Computed values

We ran r²SCAN on interstitial H near the interface of SiO2 on Si0.5Ge0.5(001) strained to Si (0.6 Å into the amorphous SiO2 from interface 1, bonded to 1 Si at charge +1, bonded to 1 Si at charge -1) (remark: one site in one model; includes a wider rearrangement of the stack; its rebonding leaves an atom further out short of a bond; the same calculation in HSE06 missed its lab check) and found that its E(+1/0) − EV, with EV of Si0.5Ge0.5 is 0.15 eV.